DFT results

compound; space group; case; functional; remark; specific surface energy [J/m²]
C4Cr5N; Amm2; (011) surface, non-spin-polarized; r2SCAN; -; 3.62
AuBrCs3; Ama2; (010) surface; r2SCAN+rVV10; -; 0.14
AgO3Ta; R-3c; (10-11) surface; r2SCAN; may be polar; 1.36
ClCu2S; I-42d; (102) surface; r2SCAN; -; 0.34